methylated amorphous SiO$_{2}$ with 2.8 × 10¹⁴ Si-CH$_{3}$/cm² and 1.4 × 10¹⁴ OH/cm² (SiOCH model), reaction O-H* + Ru(EtCp)(dmpd) → O-Ru(dmpd)* + EtCpH (Ru(EtCp)(dmpd) = (2,4-dimethylpentadienyl)(ethylcyclopentadienyl)ruthenium), 1.45 nm² cell, gas at 10 Pa; transition-state theory on ωB97M-V//r2SCAN+rVV10 (remark: r2SCAN+rVV10 missed its lab check on sticking probabilities; one patch of a glass that a learned potential made; the product can fall back, so it assumes a further step that takes 1 s; the slab may have a lower form; with estimated vibrations); log10 of the net rate per site in s⁻¹, ignoring competing reactions (150 °C) -20.3; log10 of the net rate per site in s⁻¹, ignoring competing reactions (250 °C) -18.5; log10 of the net rate per site in s⁻¹, ignoring competing reactions (350 °C) -15.6; log10 of the net rate per site in s⁻¹, ignoring competing reactions (450 °C) -13.4
a-Al$_{2}$O$_{3}$ (7.2 OH/nm²), reaction O-[C4H12NSi]* + Mo(NtBu)2(NMe2)2 → O-Mo(NtBu)2(NMe2)* + [C4H12NSi]NMe2 (Mo(NtBu)2(NMe2)2 = bis(tert-butylimido)bis(dimethylamido)molybdenum) at a full inhibitor layer of bis(dimethylamino)dimethylsilane (bound by SiMe2(NMe2)2 + H* → SiC4H12N* + C2H7N; 1.8 per nm²), less one molecule per cell,, 1.11 nm² cell, gas at 10 Pa; transition-state theory on optB88-vdW//r2SCAN+rVV10 (remark: not checked against measurements; an unconfirmed saddle; crowded by its periodic images; one patch of a glass that a learned potential made; other bonds change too; the slab has a lower form; with estimated vibrations); log10 of the net rate per site in s⁻¹, ignoring competing reactions (150 °C) -12.2; log10 of the net rate per site in s⁻¹, ignoring competing reactions (250 °C) -9.4; log10 of the net rate per site in s⁻¹, ignoring competing reactions (350 °C) -9.1
a-Si$_{3}$N$_{4}$ with 4.3 NH$_{2}$/nm² and 4.3 NH/nm², reaction [C5H9O2]* + Ru(tmm)(CO)3 → [C5H9O2]Ru(tmm)(CO)2* + CO (Ru(tmm)(CO)3 = tricarbonyl(trimethylenemethane)ruthenium) at a full inhibitor layer of pivalic acid (bound by tBuCOOH + NH2* → C5H9O2* + NH3; 3.4 per nm²), less one molecule per cell,, 1.16 nm² cell, gas at 10 Pa; transition-state theory on rev-vdW-DF2//r2SCAN+rVV10 (remark: not checked against measurements; its edge-sharing tetrahedra may be unusually reactive; one patch of a glass that a learned potential made; the slab has a lower form; with estimated vibrations); log10 of the net rate per site in s⁻¹, ignoring competing reactions (150 °C) -16.2; log10 of the net rate per site in s⁻¹, ignoring competing reactions (250 °C) -13.1; log10 of the net rate per site in s⁻¹, ignoring competing reactions (350 °C) -11.0
amorphous HfO2 with 6.7 OH per nm², reaction C3H7Cl2Si* + H2O → C3H8Cl2OSi + H* at a full inhibitor layer of trichloro(propyl)silane (bound by Si(nPr)Cl3 + H* → SiC3H7Cl2* + HCl; 2.5 per nm²), 1.19 nm² cell, gas at 10 Pa; transition-state theory on rev-vdW-DF2//r2SCAN+rVV10 (remark: r2SCAN+rVV10 missed its lab check on layers' densities and losses; a higher saddle may lie on the way; a lower path may exist; one patch of a glass that a learned potential made; other bonds change too; the loss may only thin the layer; with estimated vibrations); log10 of the net rate per site in s⁻¹, ignoring competing reactions (150 °C) -10.3; log10 of the net rate per site in s⁻¹, ignoring competing reactions (250 °C) -8.3; log10 of the net rate per site in s⁻¹, ignoring competing reactions (350 °C) -6.9; log10 of the net rate per site in s⁻¹, ignoring competing reactions (450 °C) -5.9
bare W(110) slab, reaction [S]* + Ru(tmm)(CO)3 → [S]Ru(tmm)(CO)2* + CO (Ru(tmm)(CO)3 = tricarbonyl(trimethylenemethane)ruthenium) at a full inhibitor layer of butanethiol (bound by BuSH → C4H9* + S* + ½ H2; 2.7 per nm²), less one molecule per cell,, 1.48 nm² cell, gas at 10 Pa; transition-state theory on rev-vdW-DF2//r2SCAN+rVV10 (remark: not checked against measurements; a lower path may exist; an upper limit; assumes that the by-product leaves freely; from a constrained structure, not a true saddle; other bonds change too; the final products' energy is unknown; the top may be a constrained point on the way into the layer; with estimated vibrations); log10 of the net rate per site in s⁻¹, ignoring competing reactions (150 °C) -24.4; log10 of the net rate per site in s⁻¹, ignoring competing reactions (250 °C) -17.1; log10 of the net rate per site in s⁻¹, ignoring competing reactions (350 °C) -12.2
bare Ru(0001), reaction Hf(OiPr)4 → Hf(OiPr)3* + OiPr* (Hf(OiPr)4 = tetraisopropoxohafnium), 1.57 nm² cell, gas at 10 Pa; transition-state theory on rev-vdW-DF2//r2SCAN+rVV10 (remark: this method missed its lab check on sticking probabilities; the product can fall back, so it assumes a further step that takes 1 s; the saddle may be that of another motion); log10 of the net rate per site in s⁻¹, ignoring competing reactions (150 °C) 0.5; log10 of the net rate per site in s⁻¹, ignoring competing reactions (250 °C) 0.6; log10 of the net rate per site in s⁻¹, ignoring competing reactions (350 °C) 0.8; log10 of the net rate per site in s⁻¹, ignoring competing reactions (450 °C) 0.8
bare Cu(111) slab, reaction Hf(NMe2)4 → C8H23HfN4* + H* (by C-H scission; Hf(NMe2)4 = tetrakis(dimethylamido)hafnium) at a full inhibitor layer of 2,2,6,6-tetramethyl-3,5-heptanedione (enol) (bound by Hthd → C11H19O2* + ½ H2; 1.3 per nm²), less one molecule per cell,, 1.48 nm² cell, gas at 10 Pa; transition-state theory on r2SCAN+rVV10 (remark: not checked against measurements; assumes that the H is carried off; with estimated vibrations); log10 of the net rate per site in s⁻¹, ignoring competing reactions (150 °C) 2.0; log10 of the net rate per site in s⁻¹, ignoring competing reactions (250 °C) 3.2; log10 of the net rate per site in s⁻¹, ignoring competing reactions (350 °C) 2.0